First-principles data

Q: What does GGA-PBEsol give for the band of the rock of CH3 bonded to N (the 2nd highest in wavenumber of 4 such; one mode per cell) at the reacting site after the step O-H* + SiMe2(NMe2)2 → O-SiMe2(NMe2)* + HNMe2 on SiO₂(101) (α-cristobalite, 4.9 single silanols/nm²) (cell area 1.6 nm²) (remark: not checked against measurements; the product may have lower forms; rough, from few k-points)?
A: The total in-plane IR intensity per cell (both components added) is 18 km/mol.

Q: What does rev-vdW-DF2 give for the band of the bend of SiH bonded to three Si (2 modes per cell) at the reacting site after the step Si2H6(g) → Si2H5* + H* (at neighbouring atoms of two dimers in one row (bare Si and bare Ge)) on (2×1) reconstruction of clean Si(001) (cell area 2.4 nm²) (remark: not checked against measurements; the product may have lower forms)?
A: The absolute IR intensity A per cell (E-field perpendicular to the surface) is 0.1 km/mol.